DFT results

KLaTi2O6 [Amm2] (keeping the KLaHf2O6 lattice) was studied in DFT-PBE, where its calculated minimum direct energy gap equals 2.917 eV.